First-principles data

Crystal, System, Theory, Remark, Result
Si0.5Ge0.5(100)(2×1) with two H per dimer (one on each atom), "etch step (*Ge)(*Si)(*SiH)Ge(OH) + H2O(g) + H2O(g) → (*Ge)(*Si)Ge(OH)2 + *SiH2 + H2O(g) (H2O breaking the Ge-Si dimer bond, with a second H2O as the proton's relay), at the Ge that starts bonded to O at 1.81, Si at 2.40, Si at 2.48 and Ge at 2.45 Å, whose 2.48 Å bond breaks, 1.22 nm² cell", r2SCAN+rVV10, one random arrangement of the alloy; the saddle covers only part of the step, "Ge-O distance at the transition state (a bond that the reaction forms) 1.93 Å; O-H distance at the transition state (a bond that the reaction forms) 1.27 Å; Si-H distance at the transition state (a bond that the reaction forms) 2.10 Å; O-H distance at the transition state (a bond that the reaction breaks, shorter of two) 1.05 Å; O-H distance at the transition state (a bond that the reaction breaks, longer of two) 1.14 Å; Ge-Si distance at the transition state (a bond that the reaction breaks) 4.12 Å"
slab of Ge(111) whose top-layer atoms are each capped with one H, "etch step (*Ge)3GeH + MeOH(g) → (*Ge)3Ge(OCH3) + H2(g) (MeOH replacing H), 1.25 nm² cell", r2SCAN+rVV10, -, Ge-O distance at the transition state (a bond that the reaction forms) 2.07 Å; H-H distance at the transition state (a bond that the reaction forms) 1.06 Å; O-H distance at the transition state (a bond that the reaction breaks) 1.18 Å; Ge-H distance at the transition state (a bond that the reaction breaks) 1.99 Å; lower bound on the transition state's imaginary frequency 1190 cm-1